Compound	Space group	Method	Formation energy [eV per atom]
Na2CaAs	F-43m	r²SCAN+rVV10	-0.47
Th2H2Se	P-3m1	r2SCAN	-0.98
SrRuSnF	P4/nmm	r2SCAN	-1.66
Ti2MoAl	Fm-3m	PBE	-0.31